Simulation summary

We ran PBE0-D3(BJ)//ωB97X-D3(BJ) on the gas-phase dissociative electron attachment e⁻ + SnHEt → SnEt⁻ + H (remark: not checked against measurements) and found that its thermochemical threshold at 0 K is 1.52 eV. We ran r2SCAN+rVV10 on one Ga atom on free-standing monolayer 1H-MoS2 with one S vacancy in the upper face (where it lands from above) (remark: this method missed its lab check) and found that its height above the mid-plane of the sheet is 2.64 Å.